r²SCAN with HSE06 band edges run on PtSi3P2 (space group P1), V_Pt center, 1a (0, 0, 0), allowed μi giving the lowest defect ΔHf finished: formation energy with Fermi level at valence band top (charge +2) = 3.45 eV, formation energy with Fermi level at valence band top (charge +1) = 3.62 eV, formation energy with Fermi level at valence band top (charge 0) = 3.27 eV, formation energy with Fermi level at valence band top (charge -1) = 3.84 eV, formation energy with Fermi level at valence band top (charge -2) = 4.86 eV, formation energy with Fermi level at valence band top (charge -3) = 6.24 eV
r²SCAN with HSE06 band edges run on ZnBeGe2As4 (space group I-42m), O_As center, under the most favorable growth conditions for the defect (remark: further charges may be stable) finished: formation energy with Fermi level at valence band top (charge 0) = 4.01 eV, formation energy with Fermi level at valence band top (charge -1) = 4.22 eV
r²SCAN+rVV10 with HSE06 band edges run on ZnCdMg2Se4 (space group I-42m), V_Cd center, under the most favorable growth conditions for the defect finished: formation energy with Fermi level at valence band top (charge +2) = 1.29 eV, formation energy with Fermi level at valence band top (charge 0) = 2.83 eV, formation energy with Fermi level at valence band top (charge -1) = 3.11 eV, formation energy with Fermi level at valence band top (charge -2) = 4.74 eV
r²SCAN with HSE06 band edges run on ZnAgPO4 (space group P2_1), Zn_Ag center, 2a site (0.04, 0, -0.0), in equilibrium with the host's decomposition products finished: formation energy with Fermi level at valence band top (charge +1) = -1.00 eV, formation energy with Fermi level at valence band top (charge -1) = 6.36 eV